{"formula": "PdAu2Zn2", "sg": "R-3m, #166", "case": "-0.5% biaxial strain in the (0001) plane", "xc": "r2SCAN+D3(BJ)", "volume [Å³/atom]": 15.1}